Simulation summary

r²SCAN gives an In–Si defect pair (In_Si–Si_i) in silicon-I (+1 charge state, C_3v configuration) a Si–In bond length at the defect (64-site supercell, single k-point) of 2.501 Å and a net spin magnetic moment of 0 μ_B.